First-principles data

Ir3NiSi2 (space group P2_1/m) was studied in r²SCAN, from the Fermi surface, where its mean plasma energy ħω_p equals 2.98 eV.
Within r²SCAN, from the Fermi surface, Co4NiZr5 (space group Cmcm) is found to have a mean plasma energy ħω_p of 2.09 eV.
Within r²SCAN, from the Fermi surface, FeGa2Al6 (space group P4/nbm) is found to have a mean plasma energy ħω_p of 3.43 eV.
D8m Si3W5 was studied in r²SCAN, from the Fermi surface, where its mean plasma energy ħω_p equals 3.63 eV.
Within r²SCAN, from the Fermi surface, AlGaLa (space group I4_1md) is found to have a mean plasma energy ħω_p of 3.70 eV.
ZrNi2Al5 (space group I4/mmm) was studied in r²SCAN, from the Fermi surface, where its mean plasma energy ħω_p equals 4.21 eV.
Within r²SCAN, from the Fermi surface, LuZr2N3 (space group Immm) is found to have a mean plasma energy ħω_p of 6.75 eV.
Within r²SCAN, from the Fermi surface, Heusler Co2GaV is found to have a mean plasma energy ħω_p of 2.81 eV.
Within r²SCAN, from the Fermi surface, fluorite-type CoSi2 (space group Fm-3m) is found to have a mean plasma energy ħω_p of 6.54 eV. As measured, it has a plasma energy of 5.8 eV (optical).
Within r²SCAN, from the Fermi surface, Co2Al3 (space group I4/mmm) is found to have a mean plasma energy ħω_p of 3.71 eV.
Within r²SCAN, from the Fermi surface, Ni3Np2Si (space group P6_3/mmc) is found to have a mean plasma energy ħω_p of 2.04 eV.
Cu2SrZn3 (space group Cmcm) was studied in r²SCAN, from the Fermi surface, where its mean plasma energy ħω_p equals 4.52 eV.
CuRh4 (space group R-3m) was studied in r²SCAN, from the Fermi surface, where its mean plasma energy ħω_p equals 7.35 eV.
In3Te4 (space group R-3m) was studied in r²SCAN+rVV10, from the Fermi surface, where its mean plasma energy ħω_p equals 3.21 eV.
Ni3Sc (space group Pm-3m) was studied in r²SCAN, from the Fermi surface, where its mean plasma energy ħω_p equals 4.06 eV.
Within r²SCAN, from the Fermi surface, LaIr2 (space group Fd-3m) is found to have a mean plasma energy ħω_p of 2.51 eV.
Al3CdSr (space group I-4m2) was studied in r²SCAN, from the Fermi surface, where its mean plasma energy ħω_p equals 4.51 eV.
Al9Ni2Rb (space group P6/mmm) was studied in r²SCAN, from the Fermi surface, where its mean plasma energy ħω_p equals 3.63 eV.
Within r²SCAN, from the Fermi surface, Al4U (space group Imma) is found to have a mean plasma energy ħω_p of 2.54 eV.
Within r²SCAN, from the Fermi surface, Ir4Ni3Ta (space group I4/mmm) is found to have a mean plasma energy ħω_p of 4.36 eV.
La2ScSi2 (space group P4/mbm) was studied in r²SCAN, from the Fermi surface, where its mean plasma energy ħω_p equals 2.37 eV.
Within r²SCAN, from the Fermi surface, Cu2GaHf (space group P6_3/mmc) is found to have a mean plasma energy ħω_p of 4.01 eV.
Within r²SCAN, from the Fermi surface, AlCuSm (space group P-62m) is found to have a mean plasma energy ħω_p of 3.03 eV.
HoIrSn (space group P-62m) was studied in r²SCAN, from the Fermi surface, where its mean plasma energy ħω_p equals 3.42 eV.